First-principles data

crystal; case; functional; remark; one-sigma scatter of initial-state 1s BE shifts among Zn atoms [eV]; most negative Zn 1s core-level binding-energy shift from the average (initial-state approximation) [eV]; highest initial-state Zn 1s core-level shift (CLS) with respect to the atoms' mean binding energy [eV]
a-InZnO (In:Zn = 1:1); 36 Zn atoms, quenched sample no. 7, free of defects; r2SCAN meta-GGA; "not checked against measurements; a learned potential made the glass"; 0.22; -0.49; 0.34
a-InZnO (In:Zn = 2:1); 24 Zn atoms, quenched sample no. 4, free of defects; r2SCAN meta-GGA; "not checked against measurements; a learned potential made the glass"; 0.23; -0.50; 0.34